## vacancy on a threefold site of polar HfO2 at a relative chemical potential Δμ(O) of −3 eV
VASP (PBEsol, Makov-Payne) results
first-electron relaxation energy: 1.01 eV
effective U: 0.431 eV
BE: 0.000 eV